DFT results

r²SCAN run on YCu4Sn in F-43m finished: net magnetization = 0.00 μB/atom
PBEsol+DMFT at 600 K run on KNi3TeO8 in R-3, double counting: following, kelvin: 600 finished: share of the density of states projected onto magnetic ions at the poorer edge of that gap = 46 %